First-principles data

[MACE-MPA-0 (machine-learned potential)] Ta6CN5 (010) surface [Amm2], film thickness 4.6 Å: surface formation energy = 2.54 J/m^2
[PBEsol] WNi4 [I4/m], (001) surface, 7.1 Å film (remark: doubtful: it includes the strain energy of another functional's geometry): surface formation energy = 3.10 J/m^2
[PBEsol] GeSi5N8 [I-4], oxygen-for-nitrogen substitution (next to 1 Ge and 2 Si), sublattice concentration 1/16: net spin magnetic moment per cell = 0.999 Bohr magnetons, maximum site-projected spin moment = 0.331 Bohr magnetons
[LDA] breithauptite (NiSb), (10-10) surface, film thickness 10.2 Å: workfunction = 4.60 eV